DFT results

Crystal, Symmetry, Case, Functional, Remark, Result
rhombohedral Al7PAs4Sb2, "R3m, rhombohedral", -, GGA-PBEsol, -, wavenumber of the lowest-lying optical phonon at the Brillouin zone centre (negative if imaginary) 34.35 cm-1
BaGe2As2, P42mc, -, PET-OMAD-S (machine-learned potential), -, formation energy -0.5 eV atom⁻¹
Mg4Zn3O7, R3m, -, GGA-PBEsol, -, m_e* 0.32 mₑ
tetragonal SnMg2S4, "I-42m, tetragonal", +2.4% biaxial strain in the (100) plane, r²SCAN, -, average volume per atom 26 Å3/atom
rhombohedral Pb7S5Se2, "R-3m, rhombohedral", -, r²SCAN, doubtful, hole effective mass (harmonic mean over directions) 0.154 mₑ
trigonal VZrHfS6, "P312, trigonal", -, sX-LDA, -, total magnetic moment per atom 0.2 μ_B/atom
tetragonal ScAsSb, "P4/nmm, tetragonal", -, r²SCAN, doubtful, mean density of states in a window of roughly ±0.2 eV centred on E_F 0.625 states/eV per atom
trigonal In4B2P5Sb, "P3m1, trigonal", -, M06-SX, -, computed E_gap 0.0 eV